Computed values

formula; space group; system; functional; result; measured
AlBNP; Pmm2; -2.4% uniaxial strain along [001]; PBEsol; mean atomic volume 11.0 Å³ per atom; -
Heusler InCu2Sc; Fm-3m; +2% biaxial strain in the (001) plane, other dimensions held; HSE06; "electronic density of states near the Fermi level (within about 0.2 eV) 0.294 states/eV per atom; average band velocity magnitude at E_F 7.324 10⁵ m/s; strain energy E_s 8.537 meV per atom; mean in-plane stress σ_∥ (positive = tensile) 3.859 GPa"; -
AgLiB2Te4; I-4; -; PBEsol; Θ_D (elastic) 227.9 K; -
Al2Ni3Mo; P4/mmm; -; HSE06; "electronic density of states near the Fermi level (within about 0.2 eV) 0.411 states/eV per atom; modulus of rigidity (Hill average) 89.27 GPa; VRH Young's modulus 233.2 GPa; elastic stiffness constant C11 287.2 GPa; elastic stiffness constant C12 151.0 GPa; elastic stiffness constant C13 169.4 GPa"; -
sperrylite (PtAs2); -; -; PET-OMAD-S (machine-learned potential); "polycrystalline longitudinal sound velocity 4.797 km/s; polycrystalline transverse sound velocity 2.687 km/s; Θ_D (elastic) 340.3 K"; Debye temperature 325 K (approximate)
BaGeS2; Pm; -; AM05; calculated direct band gap 1.053 eV; -
TlRbCs2F4; P2/m; -; PBEsol+D3(BJ); mean atomic volume 23.0 Å³ per atom; -
Si2SnGe; Cc; +1% uniaxial strain along [001]; PBEsol; min. optical phonon freq. at Γ (imag. as negative) 69.47 cm-1; -